Computed values

| crystal | space group | case | functional | remark | result |
|---|---|---|---|---|---|
| α-quartz GeO2 | P3121 | Al-for-Ge substitution | DD-RSH-CAM | - | acceptor ionization energy (0/1-) 3.52 eV; charge-state transition level (0/1-) under the CBM 5.04 eV |
| rock-salt CdS | Fm-3m | Y-for-Cd substitution | DD-RSH-CAM | - | charge-state transition level (1+/0) referenced to the VBM 1.57 eV; donor ionization energy (1+/0) 0.00 eV |
| cubic ordered ZnSe0.75S0.25 | P-43m | S vacancy | r2SCAN with HSE06 band edges | further charges may be stable | charge-state transition level (2+/0) referenced to the VBM 1.50 eV; charge-state transition level (2+/0) under the CBM 1.09 eV; charge-state transition level (0/2-) referenced to the VBM 2.40 eV; charge-state transition level (0/2-) under the CBM 0.18 eV |
| triclinic SrSb2F12 | P-1 | Si-for-Sb substitution | DD-RSH-CAM | further charges may be stable | acceptor ionization energy (0/1-) 5.25 eV; charge-state transition level (0/1-) under the CBM 6.30 eV |
| tetragonal AlGaBaTe4 | P4/nbm | Si-for-Al substitution | r2SCAN+rVV10 with HSE06 band edges | - | charge-state transition level (1+/0) referenced to the VBM 1.46 eV; donor ionization energy (1+/0) 0.21 eV |
| orthorhombic ordered Cd0.25Zn0.75Se | Amm2 | Li-for-Zn substitution, Wyckoff position 2a (0, 0, 0.5) | HSE | - | acceptor ionization energy (0/1-) 0.06 eV; charge-state transition level (0/1-) under the CBM 1.97 eV |
| tetragonal ordered BeTe0.6Se0.4 | I-4m2 | N-for-Se substitution | r2SCAN with HSE06 band edges | - | acceptor ionization energy (0/1-) 0.11 eV; charge-state transition level (0/1-) under the CBM 2.55 eV |
| Ruddlesden-Popper ZrBa2O4 | I4/mmm | H interstitial defect | HSE | - | charge-state transition level (1+/1-) referenced to the VBM 3.34 eV; charge-state transition level (1+/1-) under the CBM 1.26 eV |
| monoclinic ordered Hf0.5Zr0.5O2 | Pc | pair made of an Al-for-Hf substitution and a La-for-Zr substitution, alloy in an ordered configuration | HSE | the host may rearrange around Al_Hf–La_Zr(+1); a lower state of Al_Hf–La_Zr(+1) may be missing; Al_Hf–La_Zr(0) can rearrange into a lower defect; the host may rearrange around Al_Hf–La_Zr(0); Al_Hf–La_Zr can rearrange into a lower defect | charge-state transition level (1+/0) referenced to the VBM 0.90 eV; donor ionization energy (1+/0) 4.68 eV |
| Cu3SbSe3 | Pnma | Se vacancy, site 8d at 0.16 0.06 0.84 | DD-RSH-CAM | further charges may be stable | charge-state transition level (2+/1+) referenced to the VBM 0.19 eV; charge-state transition level (2+/1+) under the CBM 1.39 eV; charge-state transition level (1+/0) referenced to the VBM 0.63 eV; donor ionization energy (1+/0) 0.95 eV |
| TmOI | P4/nmm | N on O's site | DD-RSH-CAM | further charges may be stable; 4f levels left out | charge-state transition level (1+/0) referenced to the VBM 0.68 eV; donor ionization energy (1+/0) 4.30 eV; acceptor ionization energy (0/1-) 0.96 eV; charge-state transition level (0/1-) under the CBM 4.02 eV |
| cubic PaRbS3 | Pm-3m | Cl-for-S substitution | HSE | - | charge-state transition level (1+/0) referenced to the VBM 1.46 eV; donor ionization energy (1+/0) 0.66 eV |
| monoclinic BiSb3Se6 | P21/m | Se-on-Sb antisite defect, crystallographic site 2e, x/a = 0.35, y/b = 0.25, z/c = 0.93 | HSE | - | charge-state transition level (1+/1-) referenced to the VBM 0.18 eV; charge-state transition level (1+/1-) under the CBM 0.64 eV |
| trigonal Sr3P6O6N8 | P-3 | F-for-O substitution | DD-RSH-CAM | further charges may be stable | charge-state transition level (1+/1-) referenced to the VBM 4.08 eV; charge-state transition level (1+/1-) under the CBM 3.29 eV |
| monoclinic Rb2GeS3 | C2/m | Cl-for-S substitution, Wyckoff position 4i (0.39, 0, 0.59) | HSE | further charges may be stable | charge-state transition level (1+/1-) referenced to the VBM 2.24 eV; charge-state transition level (1+/1-) under the CBM 1.15 eV |
| monoclinic GeSb4S7 | P21/m | F-for-S substitution, crystallographic site 2e, x/a = 0.39, y/b = 0.25, z/c = 0.04 | HSE | - | charge-state transition level (1+/1-) referenced to the VBM 1.45 eV; charge-state transition level (1+/1-) under the CBM 0.18 eV |
| Ga7AlO12 | P-1 | interstitial H | r2SCAN with HSE06 band edges | - | charge-state transition level (1+/1-) referenced to the VBM 4.21 eV; charge-state transition level (1+/1-) under the CBM 0.17 eV |
| TiO2-II | - | F-for-O substitution | DD-RSH-CAM | further charges may be stable | charge-state transition level (1+/0) referenced to the VBM 3.84 eV; donor ionization energy (1+/0) 1.04 eV |
| cubic Cs2GeCl6 | Fm-3m | interstitial Cl | r2SCAN+rVV10 with HSE06 band edges | - | charge-state transition level (1+/1-) referenced to the VBM 2.00 eV; charge-state transition level (1+/1-) under the CBM 1.46 eV |
| monoclinic NbLaBa2O6 | C2/m | K-for-Ba substitution | r2SCAN with HSE06 band edges | further charges may be stable | charge-state transition level (1+/1-) referenced to the VBM 0.96 eV; charge-state transition level (1+/1-) under the CBM 3.62 eV |
| monoclinic Sc2BaSi3O10 | P21/m | O vacancy, 4f site at (0.46, 0.14, 0.17) | DD-RSH-CAM | further charges may be stable | charge-state transition level (2+/0) referenced to the VBM 5.22 eV; charge-state transition level (2+/0) under the CBM 3.55 eV |
| orthorhombic Sr2PO3N | Pnma | H interstitial defect | r2SCAN with HSE06 band edges | - | charge-state transition level (1+/1-) referenced to the VBM 3.41 eV; charge-state transition level (1+/1-) under the CBM 1.84 eV |
| B-Ta2O5 | C2/c | interstitial F | r2SCAN with HSE06 band edges | - | charge-state transition level (3+/2+) referenced to the VBM 0.92 eV; charge-state transition level (3+/2+) under the CBM 3.77 eV |
| cubic BaF2 | - | F vacancy | DD-RSH-CAM | - | charge-state transition level (1+/0) referenced to the VBM 9.74 eV; donor ionization energy (1+/0) 2.72 eV; acceptor ionization energy (0/1-) 11.22 eV; charge-state transition level (0/1-) under the CBM 1.24 eV |